crystal, space group, case, functional, remark, result
GdNbO4, C2/c, uniaxial [010] strain of -2%, PET-OMat-S (machine-learned potential), -, average volume per atom 13.0 Å^3/atom
Ba2MgF6, I4/mmm, -, PET-MAD-S 1.6 (machine-learned potential), without LO-TO splitting, ω_max(Γ) 557 1/cm
Mo2S2SeTe, P3m1, "-3% (0001) biaxial strain, out-of-plane dimension fixed", r2SCAN+D3(BJ), -, electron effective mass 0.50 m₀
TaCo6Ge5, Cmmm, -, PBEsol+DMFT, -, largest long-lived d-shell local moment in the paramagnetic state 0.363 Bohr magnetons; maximum short-time (τ = 0) d-shell moment 1.413 Bohr magnetons; m*/m_band 1.557
Pb3Be3S2Se4, Cm, uniaxial [010] strain of -1.5%, HSE06 hybrid DFT, -, theoretical smallest direct gap 2.107 eV; median energy of optical excitations 5.214 eV
Nb2RuAg3, P6_3/mmc, -, HSE06 hybrid DFT, -, minimum optical phonon frequency ω_min at the Γ point (imaginary modes negative) -92.42 1/cm
Ti2ZnN, P63/mmc, +3.38% shear strain between [0001] and [11-20], DFT (PBEsol), -, theoretical VBM–CBM gap 0.00 eV
CaF2, Fm-3m, -3% (110) biaxial strain, HSE03, -, electron effective mass 0.56 m₀